r2SCAN+rVV10 predicts that the reaction O-H* + O-GeBr3* → (O)2GeBr2* + HBr (later ligand exchange; following O-H* + GeBr4 → O-GeBr3* + HBr; the grafted Ge is bonded to one O of the surface) on a-SiO$_{2}$ (4.1 OH/nm²) (simulation cell of area 1.45 nm²) (remark: one patch of a glass that a learned potential made) has a position of the slab's highest filled level on the vacuum scale prior to the reaction step of -8.05 eV, a lowest unoccupied eigenvalue of the slab prior to the step (E$_{vac}$ = 0) of -3.80 eV and a change in outward electric dipole moment per cell on forming the activated complex from the unreacted surface of -0.51 e Å.

rev-vdW-DF2 with spin-orbit coupling predicts that the AbA–BcB stacking of bilayer MoSSe with its Se-Mo-S sheets in Se-to-Se contact (out-of-plane pressure of 4 GPa, stacking labeled bottom to top, anions in uppercase) (remark: not checked against measurements) has a VBM at Γ relative to the vacuum level above of -5.898 eV, a VBM weight on layer 1 from the bottom of 44 %, a VBM weight on layer 2 from the bottom of 56 %, an E$_{C}$ − E$_{vac}$,top at 0.55 of the Γ→K path of -4.838 eV, a CBM weight on layer 1 from the bottom of 62 % and a CBM weight on layer 2 from the bottom of 38 %.

r2SCAN-D4/SMD//B3LYP-D4 with no outer waters predicts that the aqueous conversion of [WO(C2O4)3]²⁻ (pentagonal bipyramidal, singlet, ligand bound by 6 carboxyl O) to [WO(C2HO4)(C2O4)2(OH)]²⁻ (pentagonal bipyramidal, singlet, ligand bound by 5 carboxyl O, protonated at carboxyl O) (balanced by liquid water; ligand, in any protonation state: oxalate) (remark: not checked against measurements) has a ΔG⦵ at 25 °C of 25.5 kJ/mol.

r2SCAN+rVV10 gives the reaction Zn-O + HF → Zn-F + H-O of one molecule with one Zn-O bond in amorphous ZnSnO3 (at one 1.93 Å bond picked as typical, with the attacked Zn bonded to 4 O, and the leaving O to 3 Zn and 1 Sn at angles of 110°, 119° and 126° to the bond) (remark: this method missed its lab check on reaction energies; a learned potential made the glass; other bonds change too; the search is unsure in glasses with a metal; the molecule falls apart with no barrier; the attacked bond doesn't fully break) a Gibbs energy of reaction Δ$_{r}$G (25 °C, all partial pressures 1 bar) of -0.09 eV, a Gibbs energy of reaction Δ$_{r}$G (400 °C, all partial pressures 1 bar) of 0.51 eV and a Gibbs energy of reaction Δ$_{r}$G (900 °C, all partial pressures 1 bar) of 1.27 eV.

optB88-vdW on rev-vdW-DF2 geometries gives an ordered monolayer of the carboxylic acid C7H6O2 (R-COOH → RCOO* + ½ H2, R = phenyl) on bare θ-TaN(0001), ending in Ta (2-molecule cell, 4.48 molecules/nm²) (remark: this kind of calculation missed its lab check; such changes were mostly too negative; noisy by about 0.05 eV; a carboxylate has bent over, and binds through its carbon too; a packing with broken molecules is lower, so the layer may not last) a ΔΦ of -1.62 eV.

optB88-vdW//rev-vdW-DF2 gives Al(N(CH$_{3}$)$_{2}$)2(ads) + CuI(ads) → Al(N(CH$_{3}$)$_{2}$)2I(ads) + Cu(ads) on θ-CuAl$_{2}$(101) with mixed Al/Cu termination (remark: this method puts whole depositions too far uphill) a ΔE$_{rxn}$ (species adsorbed separately) of -0.47 eV.

rev-vdW-DF2 gives AlH(CH$_{3}$)$_{2}$ adsorbed on Al-terminated RuAl(100) precovered with 3.1 cyclopentadienyl (Cp) per nm² (A = 1.61 nm²) (remark: this method missed its lab check on clean surfaces; an adsorbed state may be short-lived) an adsorbate binding energy (negative = attractive) of -1.00 eV.

transition-state theory on HSE06-D3(BJ)//r2SCAN+rVV10 with a CCSD(T) cluster correction predicts that the etch step (*Ge)SiH2(OH) + HF(g) + H2O(g) → *GeH + H2O(g) + SiH2F(OH)(g) (HF breaking the last Si-Ge back bond, with H2O as the proton's relay) on slab of Ge(111) whose top-layer atoms are each capped with one H (in-plane cell area of 1.25 nm²) (remark: r2SCAN+rVV10 missed its lab check on barriers) has a log₁₀ of the surface reaction rate constant k (s⁻¹) from the adsorbed state at 25 °C of -9.1, a log₁₀ of the surface reaction rate constant k (s⁻¹) from the adsorbed state at 250 °C of -0.9 and a log₁₀ of the surface reaction rate constant k (s⁻¹) from the adsorbed state at 600 °C of 3.3.